Simulation summary

At the HSE06 level, Zn4O3Se in I-42m (on the lattice of Zn4O3S) shows a theoretical E_g of 1.9 eV.